{"formula": "ScH2F", "sg": "P4/mmm", "xc": "AM05", "lowest optical phonon at the zone centre (negative if imaginary) [cm⁻¹]": -334.6}
{"formula": "monoclinic Ti₂Ag₅F₁₃", "sg": "C2/m, monoclinic", "xc": "PET-MAD-S 1.6 (machine-learned potential)", "lowest optical phonon at the zone centre (negative if imaginary) [cm⁻¹]": 39.19}